DFT results

| Crystal | Space group | Theory | Volume [Å³ per atom] |
|---|---|---|---|
| monoclinic Mg8H15F | No. 8 | hybrid DFT (HSE06) | 15.6 |